DFT results

formula & symmetry & system & method & remark & Fermi contact hyperfine parameter a of ¹¹⁵In [MHz] & anisotropic ¹¹⁵In hyperfine interaction constant b (A∥ = a + 2b) [MHz] \\
\hline
bixbyite indium oxide & Ia-3 & pair made of magnesium substituting for indium and germanium substituting for indium, charge +1, spin 1/2, on the In site with 6 O at a mean 2.18 Å and the In site with 6 O at a mean 2.19 Å, about C1 symmetry, nucleus: In with 5 O at 2.09 to 2.19 Å, 2.6 Å from the atom with the most spin & HSE06 & a lower, rearranged state exists; the isotropic part lacks core polarization & -187 & 1.42 \\